crystal  symmetry  system  method  remark  result
Sc2WO6  P42/mnm  electrons  r2SCAN + SOC  -  thermopower at 900 K for a doping level of 1e+18 cm⁻³ -770 μV/K; thermopower at 900 K for a doping level of 1e+19 cm⁻³ -572 μV/K; thermopower at 900 K for a doping level of 1e+20 cm⁻³ -374 μV/K; thermopower at 900 K for a doping level of 1e+21 cm⁻³ -178 μV/K
CaS3O10  P21/c  holes  r2SCAN + SOC  The holes are so heavy that they may hop rather than move in bands, which the calculation assumes  thermopower at 900 K for a doping level of 1e+18 cm⁻³ 786 μV/K; thermopower at 900 K for a doping level of 1e+19 cm⁻³ 588 μV/K; thermopower at 900 K for a doping level of 1e+20 cm⁻³ 389 μV/K; thermopower at 900 K for a doping level of 1e+21 cm⁻³ 189 μV/K
YBiO3  C2/m, #12  n-type carriers  HSE06 + SOC  -  thermopower at 900 K for a doping level of 1e+18 cm⁻³ -690 μV/K; thermopower at 900 K for a doping level of 1e+19 cm⁻³ -492 μV/K; thermopower at 900 K for a doping level of 1e+20 cm⁻³ -297 μV/K; thermopower at 900 K for a doping level of 1e+21 cm⁻³ -129 μV/K
C11b tungsten disilicide  -  holes  HSE06 + SOC  -  thermopower at 900 K for a doping level of 1e+18 cm⁻³ 0 μV/K; thermopower at 900 K for a doping level of 1e+19 cm⁻³ 0 μV/K; thermopower at 900 K for a doping level of 1e+20 cm⁻³ 1 μV/K; thermopower at 900 K for a doping level of 1e+21 cm⁻³ 8 μV/K
α-rubidium azide  I4/mcm, #140  n-type carriers  HSE06 + SOC  -  thermopower at 900 K for a doping level of 1e+18 cm⁻³ -704 μV/K; thermopower at 900 K for a doping level of 1e+19 cm⁻³ -507 μV/K; thermopower at 900 K for a doping level of 1e+20 cm⁻³ -314 μV/K; thermopower at 900 K for a doping level of 1e+21 cm⁻³ -156 μV/K
1T-titanium(IV) sulfide  -  holes  HSE06 + SOC  -  thermopower at 900 K for a doping level of 1e+18 cm⁻³ 157 μV/K; thermopower at 900 K for a doping level of 1e+19 cm⁻³ 336 μV/K; thermopower at 900 K for a doping level of 1e+20 cm⁻³ 256 μV/K; thermopower at 900 K for a doping level of 1e+21 cm⁻³ 109 μV/K
Te2SO7  Pmn21, #31  n-type carriers  r2SCAN + SOC  -  thermopower at 900 K for a doping level of 1e+18 cm⁻³ -764 μV/K; thermopower at 900 K for a doping level of 1e+19 cm⁻³ -566 μV/K; thermopower at 900 K for a doping level of 1e+20 cm⁻³ -368 μV/K; thermopower at 900 K for a doping level of 1e+21 cm⁻³ -177 μV/K
LaIrGe3  I4mm  electrons  HSE06 + SOC  -  thermopower at 900 K for a doping level of 1e+18 cm⁻³ 2 μV/K; thermopower at 900 K for a doping level of 1e+19 cm⁻³ 2 μV/K; thermopower at 900 K for a doping level of 1e+20 cm⁻³ 2 μV/K; thermopower at 900 K for a doping level of 1e+21 cm⁻³ 0 μV/K
PbSb2O6  P-31m  holes  HSE06 + SOC  -  thermopower at 900 K for a doping level of 1e+18 cm⁻³ 666 μV/K; thermopower at 900 K for a doping level of 1e+19 cm⁻³ 468 μV/K; thermopower at 900 K for a doping level of 1e+20 cm⁻³ 276 μV/K; thermopower at 900 K for a doping level of 1e+21 cm⁻³ 127 μV/K
Cu2ZnGeTe4  I-42m  electrons  HSE06 + SOC  -  thermopower at 900 K for a doping level of 1e+18 cm⁻³ -59 μV/K; thermopower at 900 K for a doping level of 1e+19 cm⁻³ -142 μV/K; thermopower at 900 K for a doping level of 1e+20 cm⁻³ -147 μV/K
Nb2S9  P-1, #2  n-type carriers  HSE06 + SOC  -  thermopower at 900 K for a doping level of 1e+18 cm⁻³ -761 μV/K; thermopower at 900 K for a doping level of 1e+19 cm⁻³ -563 μV/K; thermopower at 900 K for a doping level of 1e+20 cm⁻³ -365 μV/K; thermopower at 900 K for a doping level of 1e+21 cm⁻³ -166 μV/K
AgCd2InSe4  I-42m, #121  n-type carriers  r2SCAN + SOC  The undoped crystal's own electrons and holes change the coefficient by 10 μV/K or more up to 10¹⁸ per cm³ at 900 K, and the second set's often at heavier doping and lower temperature too. Those values hang on the gap, and on giving electrons and holes the same relaxation time. r2SCAN usually makes a gap too narrow. HSE06 gives these bands a gap of 1.13 eV  thermopower at 900 K for a doping level of 1e+18 cm⁻³ -307 μV/K; thermopower at 900 K for a doping level of 1e+19 cm⁻³ -163 μV/K